First-principles data

We ran r2SCAN+rVV10 on neutral V_S in Ag2AlBS4 in I-4 (in the sulfur-rich limit) and found that its E_form is 2.7 eV.

When neutral V_Al in ZrPdAl in Amm2 (in the aluminum-rich limit) is calculated with PBEsol, the E_form is 2.8 eV.

When a neutral N vacancy in epsilon-Ti2N in P42/mnm (N-rich) is calculated with r2SCAN, the E_form is 4.6 eV.

We ran r2SCAN+rVV10 on neutral V_Si in BeSiO3 in P21 (in the silicon-rich limit) and found that its E_form is 12.4 eV.

When neutral V_Al in LaAu2Al2 in P4/nmm (in the aluminum-rich limit) is calculated with r2SCAN, the E_form is 1.9 eV.

When neutral V_Al in ScAl3N4 in Cm (in the aluminum-rich limit) is calculated with r2SCAN, the E_form is 9.0 eV.

When neutral V_Se in Cu2GeTe2Se in Cc (in the selenium-rich limit) is calculated with r2SCAN, the E_form is 1.5 eV.

We ran r2SCAN+rVV10 on neutral V_Te in BaWTeO5F2 in P21/c (in the tellurium-rich limit) and found that its E_form is 5.9 eV.

When a neutral Rh vacancy in RhSnS in P21/c (Rh-rich) is calculated with r2SCAN, the E_form is 2.9 eV.

When neutral V_N in PrMoN2 in Pnma (in the nitrogen-rich limit) is calculated with r2SCAN, the E_form is 2.0 eV.

We ran r2SCAN on neutral V_O in Cu2CoO3 in Pmmn (in the oxygen-rich limit) and found that its E_form is 2.8 eV.

We ran r2SCAN on neutral V_Mn in Mn6AlSi in C2/m (in the manganese-rich limit) and found that its E_form is 1.5 eV.